When RbPbO(BO3) (Pnma) is calculated with r²SCAN, the average volume per atom is 14.9 Å³ per atom.

When CsCrF3 (I4/mcm) is calculated with r²SCAN, the average volume per atom is 16.9 Å³ per atom.

We ran r²SCAN on Ti2O3(SO4) (Fdd2) and found that its average volume per atom is 18.0 Å³ per atom.

We ran GGA-PBE on CsYMgTe3 (Cmcm) and found that its average volume per atom is 39.1 Å³ per atom.